* full-Heusler SnFe2Ti, -0.5% biaxial strain in the (001) plane: PBEsol mass per unit volume 8.751 g/cm³, ⟨dNN⟩ 2.579 angstrom, shortest Sn–neighbor distance in the first coordination shell 2.579 angstrom, maximum first-shell bond length around tin 2.579 angstrom, strain perpendicular to the (001) plane 0.374 %
* Ti5C2N3 (R-3m), -2% biaxial strain in the (0001) plane: PBEsol density of electronic states g(E) within roughly 0.2 eV on either side of the Fermi level 0.282 states/eV per atom, energy relative to the unstrained structure 15.54 meV/atom, average in-plane normal stress (+ tensile, − compressive) -13.17 GPa
* Fe4AsPCl2 (P4mm), no spin: vdW-DF-cx density of electronic states g(E) within roughly 0.4 eV on either side of the Fermi level 0.791 states/eV per atom
* C16 RhZr2: r2SCAN V/N 19.9 Å³/atom
* SnSi2 (Imma): r2SCAN density of electronic states g(E) within roughly 0.2 eV on either side of the Fermi level 0.093 states/eV per atom
* IrPt2NiSi4 (Pm), -4.5% biaxial strain in the (001) plane: PET-OMat-S (machine-learned potential) V/N 13.7 Å³/atom
* Co6MgGe3Si3 (P-6m2): PBE lattice parameter along the a axis 5.001 angstrom, c-axis length 7.550 angstrom, mass per unit volume 6.907 g/cm³, ⟨dNN⟩ 2.385 angstrom, shortest Mg–neighbor distance in the first coordination shell 2.549 angstrom, maximum first-shell bond length around magnesium 2.549 angstrom
* TaZrSi2 (Pmmm): LAK density of electronic states g(E) within roughly 0.2 eV on either side of the Fermi level 0.464 states/eV per atom, average vF 6.265 10⁵ m/s